DFT results

1. B4 MgO, (10-10) slab, 11.4 Å film: LDA E_vac − E_VBM 5.77 eV; vs measured: MgO (Fm-3m): ionisation energy = 6.7 eV (MIES)
2. HInO2 in Pmn21, (100) slab, 16.7 Å film: PBE E_vac − E_VBM 6.42 eV
3. HfSTe, two-dimensional (2D) nanosheet: HSE06 (remark: doubtful) E_vac − E_VBM 4.82 eV
4. Al2InO6Sc in P21/c, (001) slab, 5.1 Å film: vdW-DF-cx E_vac − E_VBM 6.54 eV
5. HfO4Ti in P2/c, (001) slab, 5.1 Å film: r2SCAN E_vac − E_VBM 6.33 eV
6. AlCu3In2O6 in C2/m, (100) slab, 14.1 Å film: PBEsol E_vac − E_VBM 5.71 eV
7. ClCsO3 in Pmn21, (100) slab, 9.8 Å film: PBEsol E_vac − E_VBM 6.22 eV
8. AlP, (110)-cut slab, about 8 Å thick, with N for the outermost P: PBE E_vac − E_VBM 4.96 eV
9. AsSSbTe2 in R3m, two-dimensional (2D) nanosheet, 3 layers: PBE+D3(BJ) (remark: doubtful) E_vac − E_VBM 4.60 eV
10. β-Li2SO4 in P21/c, (100) surface, 8.1 Å film: r2SCAN E_vac − E_VBM 7.47 eV
11. HfO4V, (110)-cut slab, about 7 Å thick ({100} on the underlying tetragonal axes): PBE E_vac − E_VBM 4.75 eV
12. Pt2S5Se3Sn2, two-dimensional (2D) nanosheet: HSE06 (remark: doubtful) E_vac − E_VBM 6.29 eV
13. MgO2Zn in Cm, (010) slab, 4.9 Å film: LDA E_vac − E_VBM 5.88 eV
14. Ga2SSe in P-3m1, two-dimensional (2D) nanosheet, 1 layer: vdW-DF2 (remark: doubtful) E_vac − E_VBM 6.35 eV
15. GeSi in C2/c, (001) slab, 8.3 Å film, hydrogen-capped: LDA E_vac − E_VBM 5.10 eV
16. N4Si3, (0001)-cut slab, about 7 Å thick, with As for the outermost N: LDA E_vac − E_VBM 5.52 eV